Crystal, Space group, Case, Theory, Remark, ⁹¹Zr anisotropic hyperfine coupling constant b (A∥ = a + 2b) [MHz]
HfZrO4, Pc, "Ga on Hf's site next to La on Hf's site, polar orthorhombic phase, Hf and Zr in alternate (001) planes, charge -1, spin 1/2, about C1 symmetry, nucleus: Zr with 7 O at 2.05 to 2.24 Å, 2.24 Å from the atom with the most spin", DD-PBE0 on HSE06 geometries, this charge is never the stable one; the isotropic part lacks core polarization, 0.50
baddeleyite (zirconia), -, "H_i–Al_Zr center, charge -1, spin 1/2, about C1 symmetry, nucleus: Zr with 7 O at 2.03 to 2.31 Å, 3.92 Å from the atom with the most spin", DD-PBE0 on HSE06 geometries, "hardly checked against measurements for such a metal; this charge is never the stable one; the orbital term is left out, and may be large; the isotropic part lacks core polarization", 0.93